DFT results

Crystal	Symmetry	Functional	Lowest optical phonon at the zone centre (negative if imaginary) [cm⁻¹]
Hf5CrMn6	Immm	MACE-MPA-0 (machine-learned potential)	76.56